compound	symmetry	case	theory	remark	result	observed
Y4Ge3	I-43d	As(Ge) center, with 8.33% arsenic	PBEsol	-	density of states within about 0.4 eV of the Fermi level 0.527 states/eV per atom	-
PtTaS3Se	Pm	-	PBE+D3(BJ)	-	lattice constant a 5.717 Å; lattice constant b 3.449 Å; lattice constant c 5.913 Å; density 7.858 g/cm³; mean distance to the nearest neighbour 2.429 Å; β of the conventional cell 92.54 °	-
L10 GaTi	P4/mmm	-	PBEsol	-	lattice constant a 2.780 Å; lattice constant c 3.903 Å; density 6.474 g/cm³; mean distance to the nearest neighbour 2.770 Å; shortest distance between two atoms 2.770 Å	-
ordered W0.5Mo0.5Se1.5Te0.5	Pmn21	-	PET-OMat-S+D3(BJ) (machine-learned potential)	without LO-TO splitting	top optical phonon 322 cm⁻¹	-
Ti4SiPd	P-6m2	-	PW91	-	density of states within about 0.2 eV of the Fermi level 0.935 states/eV per atom	-
AlLaH6 (11-20)	R-3m	film 12.9 angstroms in thickness	PBE	doubtful: it includes the strain energy of another functional's geometry	surface energy 0.4 J/m²	-
GaAlN2	P3m1	(11-20) surface, 9.5 Å film	LDA	-	electron affinity 3.9 eV	-
Ge2SSe	-	sheet	HSE03	-	computed widest gap near the Fermi level 1.297 eV; computed gap between filled and empty levels 1.297 eV	-
NiPdGeSi (100)	Pmn21	film 3.4 angstroms in thickness	PBEsol	-	density of states within about 0.2 eV of the Fermi level 0.540 states/eV per atom	-
LiPN2	I-42d	-	LDA	doubtful: it includes the strain energy of another functional's geometry	energy of formation -1.2 eV per atom	-
CdCuSe2	R3m	(11-20) surface, 6.0 Å film	PBEsol	-	work function 5.5 eV	-
HfSnS4	Imma	(110) surface, 5.1 Å film	PBEsol	-	ionization potential 6.0 eV	-
hexagonal diamond (C)	-	(10-11) surface plane, 6.8 Å layer with hydrogen surface passivation	PBE0@PBE	-	electron affinity 0.4 eV	-
Heusler GaMnCo2	Fm-3m	-	PBE	-	density of states within about 0.2 eV of the Fermi level 0.636 states/eV per atom; mean Fermi velocity 1.881 10⁵ m/s; largest spin moment on one atom 2.694 μB	ordered moment 3 μB (L21, for Mn)
Al5Cu3Ni2 (010)	Cm	film 8.0 angstroms in thickness	r²SCAN	doubtful	density of states within about 0.2 eV of the Fermi level 0.422 states/eV per atom	-
TiN (110)	-	film 17.8 angstroms in thickness	PBEsol	-	density of states within about 0.2 eV of the Fermi level 0.420 states/eV per atom	-
beta-AuTi3	Pm-3n	-	rev-vdW-DF2	-	density of states within about 0.4 eV of the Fermi level 1.104 states/eV per atom	-
ZrMoS4	Pmmn	Lu substituting for Zr, 1 in 4	PBE+D3(BJ)	-	density of states within about 0.4 eV of the Fermi level 0.558 states/eV per atom	-
Si2P2S	Cmc21	-	PBEsol	-	lattice constant a 10.59 Å; lattice constant b 6.263 Å; lattice constant c 5.902 Å	-
Ni3PtCo2Si6	Pm	-	SevenNet-l3i5 (machine-learned potential)	-	energy of formation -0.5 eV per atom	-
quartz-type GeO2	-	-	LDA	doubtful	hole mass (harmonic mean over directions) 4.934 m_e	-
MgSiO3 (100)	C2/m	film 10.3 angstroms in thickness	PBEsol	-	electron affinity 3.3 eV	-
Ta2MgO6 (001)	P42/mnm	film 9.2 angstroms in thickness	PET-OMAD-S (machine-learned potential)	-	surface energy 2.1 J/m²	-
ordered Cd0.25Hg0.75I0.75Br1.25	Pmm2	-	HSE06@PBE	-	computed widest gap near the Fermi level 2.169 eV; computed gap between filled and empty levels 2.169 eV	-
MoSnPtSe6	R3	nanosheet, 2L	r2SCAN+rVV10	doubtful: the cells may differ in a second way, such as a distortion that only some of them made, so their differences needn't come from the stated change	electron affinity 5.2 eV	-
ZnAuTi3Hf	Cm	-	WC	-	density of states within about 0.4 eV of the Fermi level 0.748 states/eV per atom	-
CdGeN2 (11-20)	P3m1	film 8.2 angstroms in thickness	PW91	doubtful: it includes the strain energy of another functional's geometry	surface energy 0.6 J/m²	-
Ir7Sc4Si6	Im-3m	N(i) (q = 0) center, periodic cell with 34 atoms	PBEsol	-	density of states within about 0.4 eV of the Fermi level 0.388 states/eV per atom	-
ordered InGa0.5Al0.5O3	R3	-	MACE-MPA-0+D3(BJ) (machine-learned potential)	-	volume 11 Å³ per atom	-
ordered AlSe0.25S0.75	P3m1	P(Se) center, 1/4 substitution	HSEsol	-	computed widest gap near the Fermi level 0.601 eV; computed gap between filled and empty levels 0.295 eV; net spin moment of the cell 1 μB; largest spin moment on one atom 0.243 μB	-
TaSi2C3	P3m1	-	WC	-	density of states within about 0.4 eV of the Fermi level 0.211 states/eV per atom	-
MoTaS4	P-6m2	V(Ta) (q = 0) center, (0001)-oriented, in-plane biaxial strain of +1%, supercell size 24 atoms	optB88-vdW	-	density of states within about 0.4 eV of the Fermi level 0.296 states/eV per atom	-